Computed values

[rev-vdW-DF2//r2SCAN+rVV10] bare W(110), reaction C2H5S* + H2O → C2H6S + OH* at a full inhibitor layer of diethyl sulfide (bound by Et2S → C2H5S* + C2H5*; 2.7 per nm²), 1.48 nm² cell (remark: r2SCAN+rVV10 missed its lab check on layers' densities and losses; the reference surface relaxed to a lower form): Ea from the adsorbed state = 0.67 eV, apparent activation energy relative to the separated reactants = 0.37 eV, reaction energy from the separated reactants to the adsorbed products = 0.11 eV, ΔEr for non-interacting reactants going to non-interacting products = 1.64 eV, net reaction energy with reactants and products at infinite separation and the surface annealed = 1.27 eV, desorption energy of the gaseous by-product = 1.54 eV
[ωB97M-V//r2SCAN+rVV10] amorphous Al2O3 with adsorbed O-Ru(EtCp)* (OH density 7.2 per nm²) from the reaction of Ru(EtCp)(NC4H4) with O-H* that releases pyrrole (C4H4NH), reaction Ru(EtCp)* + H2 → RuH(EtCp)* + H* (with that H on an atom that held the fragment), supercell area of 1.11 nm² (remark: not checked against measurements; one patch of a glass that a learned potential made; the precursor's own reaction is doubtful; the reference surface relaxed to a lower form; the slab has a lower form): Ea from the adsorbed state = 1.22 eV, apparent activation energy relative to the separated reactants = 0.92 eV, reaction energy from the separated reactants to the adsorbed products = 0.75 eV
[rev-vdW-DF2//r2SCAN+rVV10] amorphous HfO2 with 6.7 OH per nm², reaction [C6H6N]* + Hf(OiPr)4 → OiPr* + [C6H6N]Hf(OiPr)3 (Hf(OiPr)4 = tetraisopropoxohafnium) at a full inhibitor layer of aniline (bound by aniline + OH* → C6H6N* + H2O; 4.2 per nm²), 1.19 nm² cell (remark: not checked against measurements; crowded by its periodic images; from a constrained structure, not a true saddle; one patch of a glass that a learned potential made): Ea from the adsorbed state = 1.85 eV
[HSE06-D3(BJ)//r2SCAN+rVV10] OH/H-terminated Si0.5Ge0.5(100) (Si-OH and Ge-H on every dimer, alternating from side to side along the row), reaction MoCl5 → MoCl4* + Cl* (opening one of the surface's Si-Ge bonds), supercell area of 1.22 nm² (remark: r2SCAN+rVV10 missed its lab check on barriers; its electronic state is in doubt; one random arrangement of the alloy): Ea from the adsorbed state = 0.87 eV, apparent activation energy relative to the separated reactants = -0.91 eV